{"compound": "H in W with 10 ppm vacancies at 500 °C", "method": "PBE with harmonic transition-state theory and trapping", "log₁₀ Φ (Φ in mol·m⁻¹·s⁻¹·Pa^−0.5)": -14.90}